BaSiTe3 [#12] was studied in r2SCAN, where its volume equals 36.6 Å³ per atom.

AuInZr [#111] was studied in PET-OMAD-S (machine-learned potential), where its bulk modulus equals 102 GPa.

TiInCl6 [R-3] was studied in SevenNet-l3i5 (machine-learned potential), where its volume equals 25.0 Å³ per atom.

Within r2SCAN, As6Cu6Hf2Ta [#162] is found to have a density of states within about 0.4 eV of the Fermi level of 0.334 states/eV per atom.

ClEuH [#129] was studied in r2SCAN, where its volume equals 18.6 Å³ per atom.

MnAu9Cu2 [P4/mmm] was studied in PBEsol, where its lattice constant a equals 4.025 Å, its lattice constant c equals 11.79 Å, its density equals 16.99 g/cm³ and its mean distance to the nearest neighbour equals 2.804 Å.

BiNaO6Ti2 [#99] was studied in BLYP, where its computed band gap equals 2.44 eV. Measurements on Na0.5Bi0.5TiO3 (alloy, R3c) find an optical gap of 3.03 eV (ceramic, UV-visible).

Within optB88-vdW, RhRu [#164] (uniaxial [11-20] strain of +2%) is found to have a computed band gap of 0.00 eV.